DFT results

ordered In0.25Al0.75P in P3m1, +3% (11-20) biaxial strain, out-of-plane dimension fixed
functional: CHGNet 0.3.0 (machine-learned potential)
energy relative to the unstrained cell: 16.16 meV/atom
mean in-plane stress, positive in tension: 3.732 GPa